{"compound": "4H-SnSe2", "system": "two-dimensional structure, 3 layers", "lab value": "SnSe2 (P-3m1): electron affinity 5.18 eV (n-type)", "method": "r2SCAN+D3(BJ)", "remark": "doubtful", "electron affinity [eV]": 5.4}
{"compound": "orthorhombic CaCl2", "space_group": "Pnnm", "system": "(010) surface, 9.7 Å film", "method": "r2SCAN+D3(BJ)", "electron affinity [eV]": 2.2}
{"compound": "wurtzite AlP", "system": "(11-20)-oriented surface, 7.7 Å film", "method": "GGA-PBEsol", "electron affinity [eV]": 4.1}
{"compound": "AlGaInAs3", "space_group": "P3m1, #156", "system": "(11-20)-oriented surface, 8.1 Å film", "method": "GGA-PBEsol", "electron affinity [eV]": 4.1}